DFT results

1. BaH2TeO2F4 (100) in No. 31, film thickness 12.3 Å: DFT-PBEsol surface energy γ 0.20 J/m²
2. Hf3Pd5 in P4/mmm, (110) surface, 7.2 Å film: DFT-HSE06 (remark: doubtful) density of states within about 0.2 eV of the Fermi energy 0.391 states/eV per atom
3. Zn3HgS3Se in No. 156, Ag substitutional on Hg (Ag_Hg) (next to 4 S), doped with 12.5% silver: TM (remark: doubtful: the moment doesn't fit the electron count, so bands are partly filled on this k-mesh) calculated widest DOS gap near the Fermi level E_F 0.488 eV, calculated energy gap between occupied and unoccupied states 0.000 eV
4. Ni4GeSi3 in Pmn21: HISS calculated electronic band gap 0.00 eV
5. Zn3MgSe2Te2 in No. 156, Fe substitutional on Zn (Fe_Zn) (next to 1 Se and 3 Te), 1 in every 12 substituted: DD-RSH-CAM calculated energy gap between occupied and unoccupied states 2.051 eV, total spin magnetic moment of the cell 4 Bohr magnetons, largest atomic spin magnetic moment 3.711 Bohr magnetons
6. ZnCuPt2 (11-20) in No. 166, film thickness 6.9 Å: r2SCAN+SOC density of states within about 0.2 eV of the Fermi energy 0.621 states/eV per atom
7. RuBaP (101) in No. 129, film thickness 7.4 Å: r2SCAN+SOC density of states within about 0.2 eV of the Fermi energy 0.592 states/eV per atom
8. L1₂-ordered AgPt3, Fe substitutional on Pt (Fe_Pt), 1 in every 24 substituted: DFT-r2SCAN substitution energy E_sub -0.36 eV
9. SiN2 in No. 205, As substitutional on Si (As_Si), 1 in every 8 substituted: MACE-MPA-0 (machine-learned potential) substitution energy E_sub 3.95 eV
10. NbMoPt14 in P4/mmm, neutral Pt vacancy (site 1 of 5), 32-atom cell, from the pure elements: DFT-PBEsol formation energy E_f 1.14 eV
11. Zn2SnS4 in P-42m: DFT-r2SCAN volume 22.2 Å^3/atom
12. CrCdTlCl6 (11-20) in No. 149, film thickness 13.0 Å: HSE12 VBM depth below vacuum 8.30 eV
13. SrGeV2O8 in No. 12: TPSS (remark: doubtful) electron effective mass m* 3.09 mₑ
14. NaTeAsO5 in No. 2: MACE-MPA-0 (machine-learned potential) E_form -1.50 eV/atom
15. Ta7Mo in P2/m, neutral Ta-on-Mo antisite, 32-atom cell, Ta-rich: r2SCAN+SOC (remark: doubtful: it includes the strain energy of another functional's geometry) formation energy E_f -0.07 eV
16. Cu5Co2 (100) in No. 71, film thickness 4.9 Å: r2SCAN+rVV10 (remark: doubtful: the run may have ended in a false, metastable or unconverged electronic or spin state) net magnetization 0.55 μB/atom
17. Al3Pd4Zr (10-10) in No. 166, film thickness 3.8 Å: DFT-r2SCAN density of states within about 0.2 eV of the Fermi energy 0.621 states/eV per atom
18. Pd5Cu2Sb in Fmmm, neutral Sb-on-Cu antisite (site 1 of 2), 32-atom cell, from the pure elements: OFR2 (remark: doubtful: it includes the strain energy of another functional's geometry) formation energy E_f -0.87 eV
19. Ti2Ge in I4/mmm, Pb substituting for Ge, 1 in 10: OFR2 (remark: doubtful: it includes the strain energy of another functional's geometry) substitution energy E_sub 1.83 eV
20. NbLi2F6 (10-11) in No. 162, film thickness 12.5 Å: SOGGA (remark: doubtful: it includes the strain energy of another functional's geometry) surface energy γ 0.31 J/m²
21. Bi2Te3-type In2Te3 in R-3m, Ca substituting for In, 1 in 14: DFT-r2SCAN (remark: doubtful: the cells may differ in a second way, such as a distortion that only some of them made, so their differences needn't come from the stated change) density of states within about 0.4 eV of the Fermi energy 0.367 states/eV per atom
22. ZnCu2PdY4 (11-20) in No. 166, film thickness 4.9 Å: DFT-r2SCAN surface energy γ 1.12 J/m²
23. RuZr6TeSe in No. 174: DFT-HSE06 E_form -0.77 eV/atom
24. Ge6SnSe8, neutral Ge vacancy (V_Ge) in a sheet, calculated in a cell of 30 atoms: DFT-HSE06 calculated widest DOS gap near the Fermi level E_F 1.073 eV, calculated energy gap between occupied and unoccupied states 1.073 eV